Calculated properties

Co3Pd (P-6m2) by r2SCAN → volume 12.0 Å³ per atom
Cs2NbI4Cl2 (I4/mmm) by HSE06 → sizes of the largest moments within atomic spheres (Nb) 0.62 μB
MgCdS2 (P3m1) by r2SCAN (remark: elastically unstable) → density 3.85 g/cm³
VNi6Ir2 (C2/m) by r2SCAN + spin-orbit coupling → magnetic anisotropy constant 6.04 MJ/m³, magnetic anisotropy energy 0.57 meV per magnetic atom, magnetic anisotropy field 37 T, magnetic hardness parameter 6.73, bound on the energy product 33 kJ/m³, spin magnetisation 0.41 T